Q: What does RPBE//rev-vdW-DF2 give for COOH/Rh(111) (remark: the same calculation in rev-vdW-DF2 missed its lab check)?
A: The formation energy referenced to gas-phase H$_{2}$O, CH$_{4}$ and H$_{2}$ is 2.01 eV.

Q: What does optB88-vdW//rev-vdW-DF2 give for Ru(cyclo[CCHCHCHCHCH])(chd) adsorbed on Ru(0001) (chd: 1,3-cyclohexadiene) (remark: the same calculation in rev-vdW-DF2 missed its lab check)?
A: The ΔE$_{f}$ (vs. Ru(s), CH$_{4}$(g), H$_{2}$(g)) is 10.21 eV.

Q: What does optB88-vdW//rev-vdW-DF2 give for SiCl$_{2}$N(C(CH$_{3}$)(NCH(CH$_{3}$)$_{2}$))(CH(CH$_{3}$)$_{2}$) adsorbed on the mixed Ni/Si termination of NiSi(111) (remark: the same calculation in rev-vdW-DF2 missed its lab check)?
A: The ΔE$_{form}$ against gas-phase CH$_{4}$, NH$_{3}$, SiH$_{4}$, HCl and H$_{2}$ is 2.30 eV.

Task: estimate the optB88-vdW//rev-vdW-DF2 result for CF$_{2}$C(O)O/Ir(111) (remark: the same calculation in rev-vdW-DF2 missed its lab check).
Answer: formation energy referenced to gas-phase H$_{2}$O, CH$_{4}$, HF and H$_{2}$ 3.84 eV

Q: What does r2SCAN+rVV10//rev-vdW-DF2 give for SiCl$_{2}$N(CH$_{3}$)$_{2}$/C49-TiSi$_{2}$(021) (Si-terminated, a < c < b) (remark: the same calculation in rev-vdW-DF2 missed its lab check)?
A: The ΔE$_{form}$ against gas-phase CH$_{4}$, NH$_{3}$, SiH$_{4}$, HCl and H$_{2}$ is -1.14 eV.

Q: What does DFT-r2SCAN give for v$_{Si}^{×}$ in tetragonal MoSi$_{2}$ (I4/mmm) (remark: not checked against measurements; may not be converged with the cell's size)?
A: The formation energy relative to bulk Si is 2.41 eV.

Q: What does DD-PBE0 give for F on O's site in amorphous In-Ga oxide (In:Ga = 3:1) (at an O site originally bonded to Ga at 1.89 Å, Ga at 1.98 Å, In at 2.15 Å, In at 2.45 Å, Fermi level at the conduction band minimum, against ½F2 and ½O2) (remark: a learned potential made the glass; not checked against measurements; one site in one model)?
A: The formation energy at charge +1 is -0.72 eV and the formation energy at charge -1 is 1.84 eV.

Task: estimate the rev-vdW-DF2 result for SiH$_{2}$* on Si-terminated IrSi(011) (setting with b < a < c) (remark: this method missed its lab check; some starts fell apart, so it may be short-lived).
Answer: formation energy (reference species: SiH$_{4}$(g), H$_{2}$(g)) -1.35 eV